DFT results

At the B3LYP-D4/C-PCM level, the first intermediate in the aqueous cleavage of the Si-O bond of Si(OH)3-OH by water (helped by HF) (3 further explicit waters, etchant at 1 mol/L, associative path; at this point: adduct) shows a Si–O_LG distance (LG: leaving group) of 1.662 Å.
According to B3LYP-D4/C-PCM, the fifth intermediate in the aqueous cleavage of the Si-O bond of SiF3-OSi(OH)3 (a cluster model of SiO2) by OH⁻ (6 further explicit waters, etchant at 1 mol/L, associative path; at this point: adduct) has a Si–O_LG distance (LG: leaving group) of 2.116 Å.
At the B3LYP-D4/C-PCM level, the second transition state in the aqueous cleavage of the Si-O bond of Si(CH3)(OH)2-OSiH3 (a cluster model of a low-k organosilicate) by OH⁻ (1 further explicit water, etchant at 1 mol/L, associative path; at this point: Si-O breaks) shows a Si–O_LG distance (LG: leaving group) of 2.223 Å and an imag. freq. (abs. value) of 158 cm-1.
At the B3LYP-D4/C-PCM level, TS2 for Si–O cleavage in Si(OSiH$_3$)F$_2$-OSiH$_3$ (SiO$_2$ cluster model) by F⁻ in water (1 further explicit water, etchant at 1 mol/L, associative path; at this point: Si-O forms) shows a Si–O_LG distance (LG: leaving group) of 1.694 Å, an imag. freq. (abs. value) of 67 cm-1, a Si-O distance (forming bond) of 2.876 Å and an angle of the bond being formed to the leaving-group bond of 80 °.
At the B3LYP-D4/C-PCM level, the second transition state in the aqueous cleavage of the Si-O bond of Si(OH)2-O in the ring Si(OH)2O(SiH2O)4 (a cluster model of SiO2) by H3PO4 with H3O⁺ (3 further explicit waters, etchant at 1 mol/L, its parts already together, associative path; at this point: H transfer) shows a Si–O_LG distance (LG: leaving group) of 1.857 Å and an imag. freq. (abs. value) of 559 cm-1.
At the B3LYP-D4/C-PCM level, the second transition state in the aqueous cleavage of the Si-O bond of Si(OH)F2-OH by HF2⁻ (3 further explicit waters, etchant at 1 mol/L, associative path; at this point: 2 H transfers) shows a Si–O_LG distance (LG: leaving group) of 1.650 Å and an imag. freq. (abs. value) of 525 cm-1.
At the B3LYP-D4/C-PCM level, the third transition state in the aqueous cleavage of the Si-O bond of Si(OH)3-OHf(OH)3 (a cluster model of a silicate of Hf) by H3PO4 (3 further explicit waters, etchant at 1 mol/L, associative path; at this point: H transfer) shows a Si–O_LG distance (LG: leaving group) of 1.708 Å and an imag. freq. (abs. value) of 604 cm-1.
According to B3LYP-D4/C-PCM, the first transition state for aqueous cleavage of the Si-O bond in SiF$_3$-OSi(OH)$_3$, a cluster model of SiO$_2$, by H$_2$O$_2$ with its O-O bond intact (3 further explicit waters, etchant at 1 mol/L, associative path; at this point: Si-O forms and H transfer) has a Si–O_LG distance (LG: leaving group) of 1.597 Å, an imag. freq. (abs. value) of 131 cm-1, a Si-O distance (forming bond) of 2.243 Å and an angle of the bond being formed to the leaving-group bond of 87 °.